First-principles data

Pb4SnS3Se2 (space group Cm) by GGA-PBEsol (remark: doubtful: the gap is so narrow that the bands may be crossed or inverted) -> computed Eg 0.1 eV
Pb3S2Se (space group Immm), (001) surface, 12.7 Å film by HISS -> ionization potential 5.0 eV
TaWMo5 (space group I4mm), neutral molybdenum-site vacancy (site 4 of 5), periodic cell with 35 atoms by r2SCAN+SOC -> DOS within ~0.4 eV of EF 0.553 states/eV per atom
WRhAl2 (space group Cmmm) by PET-OMat-S (machine-learned potential) (remark: doubtful: it relaxed to a cell whose proportions differ from the given one's by over 8%) -> polycrystalline shear modulus in the Voigt-Reuss-Hill approximation 65.90 GPa, polycrystalline Young's modulus (Hill) 176.9 GPa, elastic stiffness coefficient c11 261.1 GPa, elastic stiffness coefficient c12 167.7 GPa, elastic stiffness coefficient c13 161.2 GPa, elastic stiffness coefficient c33 203.4 GPa
CuAlSeS (space group Cc) by MS2 -> effective mass of electrons 0.19 m₀
Na4SnSe4 (space group P-421c), (001) surface, 3.6 Å film by HSE -> ionization potential 6.2 eV
RhPd4Cu5 (space group P4/mmm) by vdW-DF2 -> DOS within ~0.4 eV of EF 1.031 states/eV per atom, near-EF spin polarization -11.76 %, highest spin magnetic moment among all atomic sites 0.763 Bohr magnetons
La2AgCu4Ge3 (space group P-4m2), gallium incorporated on the germanium sublattice (4-fold site), 1 of 12 replaced by r²SCAN -> substitution energy 0.1 eV
D019 Ti3Sn (space group P63/mmc) by HSEsol+SOC -> DOS within ~0.4 eV of EF 0.785 states/eV per atom
Hf4Cr3C2N5 (space group R3m), zirconium incorporated on the hafnium sublattice (site 3 of 4), 8.33% Zr-doped by GGA-PBEsol -> lattice constant a 3.137 Å, c-axis lattice parameter 50.80 Å, average nearest-neighbor distance at the 6-coordinate dopant site 2.254 Å, atomic volume change ΔΩ/Ω0 0.224 %
Sr2SnSb2 (space group P4/mbm), neutral hydrogen at an interstitial site, pure-element reservoirs, 30-atom supercell by PET-OMat-S (machine-learned potential) -> defect formation enthalpy ΔHf 0.2 eV
MgHg4Te5 (space group R3m), neutral tellurium-site vacancy (site 4 of 5), periodic cell with 40 atoms by r²SCAN -> maximum host-atom displacement 3.516 Å
CaMg2Ir (space group Cmcm), lead incorporated on the magnesium sublattice, 1 of 16 replaced by HSE -> substitution energy 0.0 eV
Mn2PdN (space group C2/m) by HSE -> highest spin magnetic moment among all atomic sites 3.631 Bohr magnetons
Rb2PoBr6 (space group Fm-3m), Sb substituting for Po, 1 in 4 by DFT-LDA (remark: doubtful: it includes the strain energy of another functional's geometry) -> substitution energy -0.1 eV
LiFeC2O6 (space group R-3), hydrogen incorporated on the oxygen sublattice, 1 of 24 replaced by HSE (remark: not the ground state) -> computed largest gap near EF 1.337 eV, computed E_gap (HOMO-LUMO) 0.660 eV, net spin magnetization integrated over the cell 19 Bohr magnetons, highest spin magnetic moment among all atomic sites 4.229 Bohr magnetons